Calculated properties

CrIr3 [Pm-3m, cubic]; PET-OMat-S (machine-learned potential); shear modulus (Hill average) 203.5 GPa; Young's modulus (Hill average) 501.1 GPa; elastic constant C11 503.3 GPa; elastic constant C12 214.2 GPa; elastic constant C44 255.9 GPa; Poisson's ratio (Hill average) 0.231
CoCsCuS2 [I-4m2, tetragonal]; hybrid DFT (HSE06); net moment 0.60 μB per atom
Ge6Se5Te [C2/m, monoclinic], +3% uniaxial strain along [100]; PET-MAD-S 1.6 (machine-learned potential) (remark: doubtful: the cells may differ in a second way, such as a distortion that only some of them made, so their differences needn't come from the stated change); energy relative to the unstrained cell 4.374 meV/atom; uniaxial stress, positive in tension 0.797 GPa
H6IrLi2Na [P-3m1, trigonal]; SG4; mean electron mass 0.57 electron masses